{"compound": "YInScAlN4", "space_group": "Cm, monoclinic", "method": "PBE", "remark": "doubtful: the cell and its end members may not have kept one structure", "enthalpy of mixing ΔH_mix from the Cm end members In2ScAlN4 and Y2ScAlN4 [meV per atom]": 28.27}